First-principles data

1. BCl3, 100 °C: B3LYP-D3(BJ) energies with OrbMol vibrations in transition-state theory and a hole-coating simulation common logarithm of the covered fraction of the less reactive surface -4.19
2. rhombohedral CaMo₂N₃ (space group R3m): r2SCAN+rVV10 theoretical band-gap energy 0.00 eV
3. SiO2: α-quartz with 1 N, 2 Na and 2 H added, and 1 O removed, in charge state +1, structure e2c9d9: our DFT code (PBEsol) energy relative to the starting structure -2.58 eV
4. YHSe (space group P-6m2), (10-11) surface: r2SCAN+rVV10 surface energy 1.16 J m-2
5. trigonal Y₂Ge₃Cl₁₂ (space group P3̄): r2SCAN+D4 magnetization M 0.00 μ_B/atom
6. C-doped Ta Σ5(210) grain boundary: VASP (PBEsol) grain boundary energy 0.880 J m-2, segregation energy of the least favorably bound solute -1.03 eV, GB excess volume 0.466 Å
7. tetragonal GdNpO₄ (space group P4/mmm): r2SCAN theoretical minimum direct band gap 0.43 eV
8. triclinic Hf₂Br₇ (space group P1̄), NSP calculation: vdW-DF-cx atomic volume 30.8 A^3/atom
9. rhombohedral Y₅H₇Se₄ (space group R3m): r2SCAN+rVV10 atomic volume 14.7 A^3/atom
10. orthorhombic NpTe₂ (space group Immm): r2SCAN ΔE_f -1.26 eV/atom
11. Be2SiAs2I2 (space group P-4m2): HSE06+D3 theoretical minimum direct band gap 1.77 eV, crystal density 4.68 g/cm^3, energy relative to competing phases 21 meV atom⁻¹
12. C15 LaPt2 (space group Fd-3m): PBEsol ΔE_f -1.07 eV/atom